{"compound": "Si-XII", "system": "neutral vacancy (site 1 of 2), biaxially strained by -1% in the (0001) plane, cell of 32 atoms", "method": "PBEsol", "average outward displacement of the defect's nearest neighbors [angstrom]": -0.406, "largest displacement of a host atom [angstrom]": 1.139}
{"compound": "monoclinic SrPbBr2I2", "space_group": "C2/m", "system": "freestanding sheet, 1L", "method": "HSE06@PBE", "computed band gap [eV]": 3.57}
{"compound": "rock-salt InSe", "space_group": "Fm-3m", "system": "Cd substituting for In, 1 in 16", "method": "PBE", "DOS near EF (about ±0.4 eV) [states/eV per atom]": 0.423}
{"compound": "hcp Al", "space_group": "P63/mmc", "system": "(0001) surface, 4.7 Å film", "method": "PBE", "remark": "doubtful", "DOS near EF (about ±0.2 eV) [states/eV per atom]": 0.606}
{"compound": "orthorhombic Sr2CuO3", "space_group": "Immm", "system": "(0 0 1)-oriented surface, 6.4 Å thick film", "method": "r2SCAN", "remark": "doubtful: it includes the strain energy of another functional's geometry", "surface formation energy [J/m2]": 0.72}
{"compound": "SnGeF4", "space_group": "P21", "system": "sheet, 2 layers", "method": "rVV10", "ionisation energy [eV]": 6.44}
{"compound": "InGaNSb", "space_group": "P3m1", "method": "LDA", "remark": "doubtful", "average Fermi velocity [10⁵ m/s]": 4.404}
{"compound": "MgCd3O4", "space_group": "Cm", "system": "(010) surface, 7.1 Å film", "method": "r2SCAN", "ionisation energy [eV]": 6.04}
{"compound": "diamond-cubic Ge", "space_group": "Fd-3m", "system": "(110) surface, 4.1 Å film, hydrogen-capped", "method": "PBE", "slab thickness between the outermost non-H nuclei [angstrom]": 1.945, "minimum pair distance r_min (H atoms omitted) [angstrom]": 2.454}
{"compound": "tetragonal Mo2CuNiAl8", "space_group": "P4/mmm", "method": "r2SCAN+rVV10", "DOS near EF (about ±0.4 eV) [states/eV per atom]": 0.179}
{"compound": "ScGaO3", "space_group": "C2/m", "system": "(100) surface, 18.8 Å film", "method": "PBE", "computed band gap [eV]": 3.55}
{"compound": "willemite-II Si3N4", "system": "C substituting for N, 6.25% C substitution", "method": "LDA", "M_tot per cell [Bohr magnetons]": 1, "largest local spin magnetic moment μ_spin [Bohr magnetons]": 0.357}